S solute atom at an Se lattice site near the I2 SF on (0001) of CdSe (#186) (charge 0, relative to its site in the bulk) was studied in PBEsol on rescaled r2SCAN geometries (VASP) (remark: not checked against measurements), where its site energy at 0.4 Å from the fault center toward the anion face (cubic stacking) equals 0.005 eV, its E_seg (cubic stacking, 3.1 Å from the fault midplane toward the cation face) equals 0.005 eV and its site energy at 4.0 Å from the fault center toward the anion face (hexagonal stacking) equals 0.001 eV.
Within r2SCAN+rVV10 on rescaled PBEsol geometries, the solute element Au at the (100)-oriented free surface of Cu (#225) (unreconstructed, with the step along [011], on the vicinal (9 -1 1) surface with terraces 11.4 Å wide, one Au per 7.6 Å of step, relative to Au in place of a top-layer Cu atom in the terrace's middle) (remark: not checked against measurements) is found to have a site energy for substitution of a step-edge Cu atom of -0.04 eV, a substitutional site energy at a surface-layer Cu position at the step bottom of 0.10 eV, an energy of the adatom site at the step, with the extra Cu atom at its bulk chemical potential of 0.18 eV and a site energy as a terrace adatom (extra Cu atom referenced to the bulk) of 0.59 eV.
Within r2SCAN (VASP), substitutional Zn solute on the B site at a coherent (111) twin boundary in BAs (#216) (a rotation twin, charge -1, relative to its site in the bulk on the polar fault's lower-energy side) (remark: not checked against measurements; uncertain by about 0.005 eV from the potential step across the fault) is found to have a site energy at 1.1 Å from the fault center toward the anion face (hexagonal stacking) of -0.092 eV, an E_seg (cubic stacking, 1.7 Å from the fault midplane toward the cation face) of -0.067 eV, a site energy at 3.8 Å from the fault center toward the anion face (cubic stacking) of 0.048 eV, an E_seg (cubic stacking, 4.5 Å from the fault midplane toward the cation face) of 0.009 eV and a site energy at 6.6 Å from the fault center toward the anion face (cubic stacking) of 0.027 eV.
O substituting for C at an intrinsic stacking fault (ISF) on (111) in SiC (#216) (charge 0, relative to its site in the bulk) was studied in r2SCAN (VASP) (remark: not checked against measurements; the charge may not stay on the guest; a lower structure may be missing), where its site energy at 0.3 Å from the fault center toward the anion face (hexagonal stacking) equals 0.558 eV, its site energy ΔE in a hexagonal (h) stacking environment, 2.2 Å from the centre of the planar defect towards the cation-terminated face equals 0.461 eV, its site energy at 2.8 Å from the fault center toward the anion face (cubic stacking) equals 0.353 eV, its E_seg (cubic stacking, 4.7 Å from the fault midplane toward the cation face) equals 0.182 eV and its E_seg (cubic stacking, 12.3 Å from the fault midplane toward the cation face) equals 0.020 eV.